Simulation summary

With r²SCAN with HSE06 band edges, we obtain for Ru on Sn's site in rutile SnO2 in P42/mnm a number of unpaired electrons (q = +1) of 3 and a number of unpaired electrons (q = 0) of 2.

With r²SCAN+rVV10, we obtain for rhombohedral Bi3P in R3m a nearest-neighbour Bi–P distance of 2.78 Å and a NN Bi–Bi separation of 3.02 Å.

With r²SCAN, we obtain for a self-trapped hole polaron in monoclinic ZnBe2Se3 in Cc (remark: no self-trapped carrier was found) a trapping energy E_trap of 0.00 eV.

With r²SCAN, we obtain for a (20-1)-oriented surface of monoclinic FeHC5O4 in C2/m (outermost layer O, subsurface O and Fe2H2C10O4) a surface formation energy of 0.1 J/m².

With r²SCAN+rVV10, we obtain for a (001)-oriented surface of triclinic antimony trisulfide (Sb2S3) in P-1 (outermost layer S, subsurface S and Sb, from the bulk band edges) an electron affinity of 3.7 eV.

With r²SCAN, we obtain for a disordered solid solution of ScAs0.75V0.25O4 in I4_1/amd a mean nearest-neighbour V–O distance of 1.70 Å and a mean nearest-neighbour As–O distance of 1.68 Å.

Calculations on a (100)-oriented surface of triclinic La2W2O9 in P-1 (outermost layer half a layer of O, subsurface half a layer of O and O) with r²SCAN yield a surface formation energy of 0.6 J/m².

Calculations on a (101)-oriented surface of orthorhombic SmPtSn in Pnma (outermost layer Sm2Pt, subsurface Sn) with r²SCAN yield an E_vac − EF of 3.2 eV.

Calculations on Be on Ga's site next to interstitial H in zinc-blende GaSb in F-43m with HSE (remark: shallow levels aren't counted) yield an equilibrium charge state over the whole gap of 0 e.

Calculations on a neutral vacancy on the Al sublattice in tetragonal Pd8Al21 in I4_1/a (Wyckoff position 16f (0.07, 0.16, 0.35), in the Al-rich limit) with r²SCAN yield a ΔEf without atomic relaxation of 0.63 eV and a net moment change of 0.0 μB.

With r²SCAN+rVV10, we obtain for rhombohedral Sr2PdGa in R3m an E_exfol of 38.7 meV Å⁻², an exfoliation energy per atom of 163 meV atom⁻¹, a monolayer density of states at the Fermi level of 0.72 per eV per atom, a work function of the layer of 2.83 eV and a M_tot (monolayer) of 0.37 μB per formula unit.

Calculations on a Li interstitial defect in orthorhombic vanadium pentoxide (V2O5) in Cmcm with r²SCAN+rVV10 with HSE06 band edges yield a donor ionization energy (0/+) of 0.92 eV.